Calculated properties

formula; space group; theory; remark; formation energy [eV per atom]
GeCr2VS6; R3; DFT (PBEsol); -; -0.66
TiSn2S2SeTe3; P1; PET-OMat-S (machine-learned potential); doubtful: it includes the strain energy of another functional's geometry; -0.43
AsS2; P21; HSE06 hybrid DFT; doubtful: it includes the strain energy of another functional's geometry; -0.09
Sc6SnPbS; P3m1; DFT (PBEsol); -; -0.75